Simulation summary

- Li2TlAlS4 (space group C2): B1WC theoretical energy band gap 3.15 eV
- ScHfN2 (space group R-3m), (11-20) surface, 6.3 Å film: HSE12s theoretical energy band gap 0.00 eV
- RaI4 (space group P-1), (100) surface, 17.4 Å film: HSE06 theoretical energy band gap 2.48 eV
- Ga2NP (space group Pmc21): PBEsol (remark: doubtful: the gap is so narrow that the bands may be crossed or inverted) theoretical energy band gap 0.14 eV